{"compound": "gaseous La(NEt2)3", "method": "PBE0-D3(BJ)", "shortest La-N distance (centre to ligand) [Å]": 2.286, "longest La-N distance (centre to ligand) [Å]": 2.306, "intrinsic atomic orbital charge on the central La [e]": 1.05, "Bader charge on the central La [e]": 2.00}